Calculated properties

compound; symmetry; method; ΔH_f [eV atom⁻¹]
TiNi4Ge; C2/m, No. 12; r²SCAN; -0.34
LaPdPtGe2; P4/nmm; r²SCAN; -0.99
BaMgInAl2; Imm2; r²SCAN; -0.32
K2ZnAt4O12·2H2O; C2, No. 5; r²SCAN; -0.89
BaIrGa3; Imma; r²SCAN; -0.59
Pd6InGe; P4/mmm, No. 123; r²SCAN; -0.41
MgPd2Ga2; P4/mbm; r²SCAN; -0.56
Hf6GeSb2; P-62m; r²SCAN; -0.60
CuSbSe; P213, No. 198; r²SCAN; -0.08
HfFe4Al; F-43m, No. 216; r²SCAN; -0.20
Ba2SrGaO; P4/mmm; r²SCAN+rVV10; -1.35
Sr2Ag4Al3; Fmmm, No. 69; r²SCAN; -0.22
PaCoPN; P4/nmm; r²SCAN; -1.42
Y2CoGe4; Amm2; r²SCAN; -0.65
Nb2PtGa3; P63/mmc; r²SCAN; -0.57
C11H15AgCl2N2O6S; P21, No. 4; r²SCAN+rVV10; -0.42
AgSnSeS; P4mm, No. 99; r²SCAN+rVV10; -0.27
Cs2Co(SO4)2·6H2O; P21/c, No. 14; r²SCAN+U; -1.44
Ti6BSb2; P-62m, No. 189; r²SCAN; -0.60
TaVNiPt; Pmmm, No. 47; r²SCAN; -0.44
Ag2ScInSe4; I-4, No. 82; r²SCAN+rVV10; -0.79
Sc5Ge3C; P63/mcm, No. 193; r²SCAN; -0.89
Ba2MnTeSe2; Pnma, No. 62; r²SCAN+rVV10; -1.84
Ca3InSn2; P4/mmm, No. 123; r²SCAN; -0.63
Ru2WSi; P4/mmm; r²SCAN; -0.36
BaYScO4; Pnma, No. 62; r²SCAN; -3.62
TbAuGe; P63mc, No. 186; r²SCAN; -0.94
Ag3HfBr2F6; C2/m, No. 12; r²SCAN; -2.15
PdAu4Sn; C2/m; r²SCAN; -0.10
BaNiScSe3; C2/m, No. 12; r²SCAN; -1.66
YScAg2; P4/mmm, No. 123; r²SCAN; -0.27
ScTc2Be9; P63/mmc; r²SCAN; -0.33